| compound | system | functional | remark | log10 of the prefactor of the reaction from the adsorbed state in s⁻¹ (250 °C) | log10 of the rate constant of the reaction from the adsorbed state in s⁻¹ (250 °C) |
|---|---|---|---|---|---|
| clean Ru(0001) surface | reaction [C6H17N2Si]* + HfI4 → I* + [C6H17N2Si]HfI3* at a full inhibitor layer of bis(dimethylamino)dimethylsilane (bound by SiMe2(NMe2)2 → SiC6H17N2* + ½ H2; 1.9 per nm²), surface cell area 1.57 nm², p = 10 Pa | transition-state theory on r2SCAN+rVV10 | not checked against measurements; a higher saddle may lie on the way; an unconfirmed saddle; with estimated vibrations | 12.4 | 7.5 |